Computed values

rhombohedral Hg2Cd5Se7 (space group R3m, rhombohedral) / r2SCAN meta-GGA / theoretical band gap Eg: 0.31 eV
rhombohedral Sn4SiC3 (space group R3m, rhombohedral) / DFT (PBEsol) / theoretical band gap Eg: 0.00 eV
hexagonal tantalum heminitride (space group P-31m, trigonal), +2.4% [1-100] uniaxial strain, lateral dimensions fixed / DFT-LDA / theoretical band gap Eg: 0.00 eV [experiment: unstrained Ta2N (phase not stated): band gap 0 eV (metallic, no gap)]
tetragonal Ni2PtTa (space group P4/mmm, tetragonal) / r2SCAN+rVV10 / theoretical band gap Eg: 0.00 eV
triclinic C4H5N3O2 (space group P1, triclinic), uniaxial [100] strain of -1.5% / HSE06+D3 / theoretical band gap Eg: 3.41 eV
CoZn6Pd (space group P4/mmm), at 20 GPa / LDA (VWN) / theoretical band gap Eg: 0.00 eV
monoclinic W5Mn2 (space group C2/m, monoclinic), with the lattice vectors of V2W5 / DFT (PBEsol) / theoretical band gap Eg: 0.00 eV
trigonal AlAgBaF6 (space group P312, trigonal), at 1.5 gigapascals / HSEsol / theoretical band gap Eg: 4.95 eV
tetragonal In2Zr (space group I41/amd, tetragonal) / r2SCAN meta-GGA / theoretical band gap Eg: 0.00 eV
Nb4Cu3Rh (space group Pmmm), on the lattice of Nb4Ir3Rh / SCAN+rVV10 / theoretical band gap Eg: 0.00 eV
La2CuN3 (space group Immm) / HSE06 hybrid DFT / theoretical band gap Eg: 0.00 eV
trigonal Re2Sn2Se5Te3 (space group P3m1, trigonal) / GAM / theoretical band gap Eg: 0.00 eV
triclinic Al2Ga3InAs2Sb4 (space group P1, triclinic), P1-ordered, unlike-pair fraction 36% / DFT (PBEsol) / theoretical band gap Eg: 0.17 eV
tetragonal Mg2SrBaSi2 (space group P4mm, tetragonal), uniaxial [100] strain of -1.2% / HSE06 hybrid DFT / theoretical band gap Eg: 0.00 eV
hexagonal Cu2Ba2PAs (space group P-6m2, hexagonal), +1.5% isotropic strain within the (10-10) plane / DFT (PBEsol) / theoretical band gap Eg: 0.00 eV
rhombohedral BiIn3Ag8 (space group R3m, rhombohedral) / DFT-LDA / theoretical band gap Eg: 0.00 eV